Simulation summary

- monoclinic GaSn₁₁ (space group Cm, No. 8), -1.6% biaxial strain in the (001) plane: MACE-MPA-0 (machine-learned potential) ΔE vs. the undeformed cell 3.411 meV per atom, average in-plane normal stress (+ tensile, − compressive) -1.285 GPa